Computed values

Cu3Ti3O8 (C2/m) / r²SCAN+U / maximum local magnetic moment 0.66 μB / magnetization 0.00 T / E(lowest non-FM order) − E(FM) -6 meV per magnetic atom
Cs3RbPb2Si2 (I-4c2) / r2SCAN meta-GGA / theoretical density 4.62 g/cm³ / E_hull (compound itself excluded from the hull) 28 meV atom⁻¹ / cohesive energy per atom 2.47 eV per atom
Pb2SiO4 (P21/c) / B3LYP (remark: without LO-TO splitting) / top zone-centre optical mode 899 cm⁻¹
Ge2WN4 (P63/mmc) / r2SCAN meta-GGA / theoretical density 7.97 g/cm³ / cohesive energy per atom 5.34 eV per atom